First-principles data

## Y₄C₅ in Pbam, No. 55
r2SCAN+rVV10, for the best-conducting or the mean polarisation results
remark: above a zero of ε1 at 1.51 eV that is too damped to count
lowest plasmon resonance energy (max-conductivity or avg. polarization): 12.69 eV

## Bi₄Sb₃Te in Pm, No. 6
r2SCAN+rVV10, for the best-conducting or the mean polarisation results
lowest plasmon resonance energy (max-conductivity or avg. polarization): 14.88 eV

## Sc12MgNi6 in Im-3
r2SCAN, for the best-conducting or the mean polarisation results
remark: above a zero of ε1 at 0.42 eV that is too damped to count
lowest plasmon resonance energy (max-conductivity or avg. polarization): 12.59 eV

## ZnNi₄Zr in F-43m, No. 216
r2SCAN, for the best-conducting or the mean polarisation results
remark: above a zero of ε1 at 0.30 eV that is too damped to count
lowest plasmon resonance energy (max-conductivity or avg. polarization): 14.90 eV

## Y4P3S in R-3m
r2SCAN+rVV10, for the best-conducting or the mean polarisation results
lowest plasmon resonance energy (max-conductivity or avg. polarization): 1.27 eV

## ordered In₀.₅Ga₀.₅Bi in P-4m2, No. 115
r2SCAN+rVV10, for the best-conducting or the mean polarisation results
remark: above a zero of ε1 at 0.86 eV that is too damped to count
lowest plasmon resonance energy (max-conductivity or avg. polarization): 13.20 eV

## LaC in P-1, No. 2
r2SCAN, for the best-conducting or the mean polarisation results
remark: above a zero of ε1 at 2.72 eV that is too damped to count
lowest plasmon resonance energy (max-conductivity or avg. polarization): 12.54 eV

## cubic perovskite BiBaO₃, wavelength: 633, thickness: 10
PBEsol, for the best-conducting or the mean polarisation results
lowest plasmon resonance energy (max-conductivity or avg. polarization): 1.66 eV
photon energy for an interband contribution of 1 to the imaginary permittivity (light polarized along the best-conducting direction or polarization-averaged): 2.38 eV

## WTi₂Si₂ in P4/mbm, No. 127
r2SCAN, for the best-conducting or the mean polarisation results
remark: above a zero of ε1 at 0.38 eV that is too damped to count
lowest plasmon resonance energy (max-conductivity or avg. polarization): 20.34 eV

## CoFeSi in Pnma, No. 62
r2SCAN, for the best-conducting or the mean polarisation results
remark: above a zero of ε1 at 2.13 eV that is too damped to count
lowest plasmon resonance energy (max-conductivity or avg. polarization): 21.29 eV

## HgRh₂Th₂ in P4/mbm, No. 127
r2SCAN, for the best-conducting or the mean polarisation results
remark: above a zero of ε1 at 0.86 eV that is too damped to count
lowest plasmon resonance energy (max-conductivity or avg. polarization): 13.44 eV

## CuAlOTe in P4/nmm
r2SCAN, for the best-conducting or the mean polarisation results
remark: above a zero of ε1 at 1.98 eV that is too damped to count
lowest plasmon resonance energy (max-conductivity or avg. polarization): 11.89 eV

## In₄Co₂Sc₅ in Pbam, No. 55
r2SCAN, for the best-conducting or the mean polarisation results
remark: above a zero of ε1 at 1.04 eV that is too damped to count
lowest plasmon resonance energy (max-conductivity or avg. polarization): 13.22 eV

## HfScN₂ in I4₁/amd, No. 141
r2SCAN, for the best-conducting or the mean polarisation results
lowest plasmon resonance energy (max-conductivity or avg. polarization): 2.52 eV

## Fe4Al3Si in P4/mmm
r2SCAN, for the best-conducting or the mean polarisation results
remark: above a zero of ε1 at 1.64 eV that is too damped to count
lowest plasmon resonance energy (max-conductivity or avg. polarization): 20.24 eV

## ThCr2Si2-type PrNi2As2 in I4/mmm
r2SCAN, for the best-conducting or the mean polarisation results
remark: above a zero of ε1 at 2.43 eV that is too damped to count
lowest plasmon resonance energy (max-conductivity or avg. polarization): 17.01 eV

## Sn₂Cu₂Ba in C2/m, No. 12
r2SCAN+rVV10, for the best-conducting or the mean polarisation results
remark: above a zero of ε1 at 1.44 eV that is too damped to count
lowest plasmon resonance energy (max-conductivity or avg. polarization): 11.90 eV

## Ti3NbC4 in Cmmm
r2SCAN, for the best-conducting or the mean polarisation results
remark: above a zero of ε1 at 1.18 eV that is too damped to count
lowest plasmon resonance energy (max-conductivity or avg. polarization): 12.36 eV

## Fe₂Sr₃O₇ in I4/mmm, No. 139
r2SCAN, for the best-conducting or the mean polarisation results
remark: above a zero of ε1 at 0.98 eV that is too damped to count
lowest plasmon resonance energy (max-conductivity or avg. polarization): 3.76 eV

## Ti₂Sc₃N₄ in P-3m1, No. 164, wavelength: 500, thickness: 10
r2SCAN, for the best-conducting or the mean polarisation results
remark: above a zero of ε1 at 0.54 eV that is too damped to count
lowest plasmon resonance energy (max-conductivity or avg. polarization): 2.46 eV

## PdLi₂Ge in F-43m, No. 216
r2SCAN+rVV10, for the best-conducting or the mean polarisation results
remark: above a zero of ε1 at 2.93 eV that is too damped to count
lowest plasmon resonance energy (max-conductivity or avg. polarization): 14.32 eV

## orthorhombic Y₃Ge₅
r2SCAN, for the best-conducting or the mean polarisation results
remark: above a zero of ε1 at 1.08 eV that is too damped to count
lowest plasmon resonance energy (max-conductivity or avg. polarization): 15.69 eV

## Cr₃SiB₄ in Pmmm, No. 47, wavelength: 633, thickness: 10
PBEsol, for the best-conducting or the mean polarisation results
remark: above a zero of ε1 at 0.65 eV that is too damped to count
lowest plasmon resonance energy (max-conductivity or avg. polarization): 12.78 eV

## Y₂SbSe in R-3m, No. 166
r2SCAN, for the best-conducting or the mean polarisation results
remark: above a zero of ε1 at 1.39 eV that is too damped to count
lowest plasmon resonance energy (max-conductivity or avg. polarization): 15.33 eV

## YCoGa2 in Cmmm
r2SCAN, for the best-conducting or the mean polarisation results
remark: above a zero of ε1 at 0.28 eV that is too damped to count
lowest plasmon resonance energy (max-conductivity or avg. polarization): 14.43 eV

## BaNb4O6 in P4/mmm
r2SCAN, for the best-conducting or the mean polarisation results
remark: above a zero of ε1 at 0.85 eV that is too damped to count
lowest plasmon resonance energy (max-conductivity or avg. polarization): 13.38 eV

## Ni₂BaSi₂ in Cmcm, No. 63
r2SCAN, for the best-conducting or the mean polarisation results
remark: above a zero of ε1 at 0.81 eV that is too damped to count
lowest plasmon resonance energy (max-conductivity or avg. polarization): 11.50 eV

## ordered VW₀.₅Mo₀.₅ in F-43m, No. 216
r2SCAN, for the best-conducting or the mean polarisation results
remark: above a zero of ε1 at 1.97 eV that is too damped to count
lowest plasmon resonance energy (max-conductivity or avg. polarization): 10.94 eV

## Mn₂B₃ in Cmcm, No. 63
r2SCAN, for the best-conducting or the mean polarisation results
remark: above a zero of ε1 at 0.89 eV that is too damped to count
lowest plasmon resonance energy (max-conductivity or avg. polarization): 23.74 eV

## Bi₂Mg₂La in P-3m1, No. 164
r2SCAN, for the best-conducting or the mean polarisation results
remark: above a zero of ε1 at 1.07 eV that is too damped to count
lowest plasmon resonance energy (max-conductivity or avg. polarization): 11.80 eV

## OsTi₅ in C2/m, No. 12
r2SCAN, for the best-conducting or the mean polarisation results
remark: above a zero of ε1 at 1.26 eV that is too damped to count
lowest plasmon resonance energy (max-conductivity or avg. polarization): 18.62 eV

## Sc4CoNi2 in R-3m
r2SCAN, for the best-conducting or the mean polarisation results
remark: above a zero of ε1 at 1.96 eV that is too damped to count
lowest plasmon resonance energy (max-conductivity or avg. polarization): 13.08 eV